Computed values

aqueous conversion of [Al(C8H4O4)(H2O)4]⁺ (octahedral, singlet, ligand bound by 2 carboxyl O) to [Al(C8H5O4)(OH)(H2O)4]⁺ (octahedral, singlet, ligand bound by 1 carboxyl O, protonated at carboxyl O), balanced by liquid water; ligand, in any protonation state: phthalate by ωB97M-V/SMD//B3LYP-D4 with 12 explicit outer waters and a learned potential's vibrations (remark: not checked against measurements; unsure by about 10 kJ/mol) -> Gibbs energy change under standard-state conditions at 25 °C 32.0 kJ mol⁻¹
OH adsorbed on the Rh(111) surface with 1.3 preadsorbed acetylacetonate ligands per nm², 1.57 nm² cell, acac: acetylacetonate by RPBE//rev-vdW-DF2 (remark: the same calculation in rev-vdW-DF2 missed its lab check on clean surfaces; the clean surface's cell may differ in width) -> change in adsorption energy relative to the clean surface (positive = weaker binding) -0.10 eV
the reaction TiF4* + Si* → TiF3* + SiF* on Si/Ti-terminated Ti5Si3(0001) by rev-vdW-DF2 (remark: this method missed its lab check; the program warned about an electronic state; a lower path, on which other bonds change too, may exist) -> transition-state energy relative to the separately adsorbed reactants 1.35 eV
anatase-type TiO2 with 4 substitutional P and 1 vacancy, all on the Ti sublattice, per 12-formula-unit cell, relaxed to zero stress, lowest-energy configuration sampled, SG P1, axes as in ideal anatase, a ≤ b by DFT (PBEsol) (remark: the same calculation in r2SCAN+rVV10 missed its lab check; the anatase cell is partly reconstructed) -> soft-mode frequency along the a axis 308 cm⁻¹, b-axis soft-mode frequency 299 cm⁻¹, frequency of the soft mode polarized along c 337 cm⁻¹, fractional soft-mode contribution to ε_ion along a 0.09, Δε_soft/ε_ion along b 0.09, Δε_soft/ε_ion along c 0.10